crystal	symmetry	system	theory	remark	result
PbGe3STeSe2	Pm, monoclinic	-	GLLB-SC	-	hole effective mass m_h* harmonically averaged over directions 0.487 m_e
LiAg2	P-3m1, trigonal	point defect In_Ag, 1 of 18 replaced	vdW-DF-cx	doubtful: it includes the strain energy of another functional's geometry	energy of substitution -0.41 eV
SnSiO4	C2221	(110) surface, 10.2 Å film	RPBE	-	ionization energy 8.21 eV
Ga4Al3As7	Cm, monoclinic	point defect Al_As^{0} (site 3 of 7), supercell size: 42 atoms	DFT-PBE	doubtful: the moment doesn't fit the electron count, so bands are partly filled on this k-mesh	calculated largest energy gap near the Fermi level 0.515 eV; calculated HOMO-LUMO gap 0.000 eV
LiSbTe2	P-421m, tetragonal	point defect Br_Te, 1 of 16 replaced	DFT (LDA)	-	calculated HOMO-LUMO gap 0.000 eV
SrCuP	P63/mmc, hexagonal	point defect Vac_Cu^{0}, supercell size: 24 atoms	DFT-PBE	doubtful	D(E) averaged from about 0.4 eV below to about 0.4 eV above E_F 0.170 states/eV per atom
MgScSe2I	I-4m2	(100) surface, 4.3 Å film	DFT-PBEsol	-	ionization energy 5.19 eV
TiReS4	-	point defect Bi_Re in a sheet, -0.75% in-plane biaxial strain, 25% Bi doping	DFT-PBEsol	doubtful	work function 5.81 eV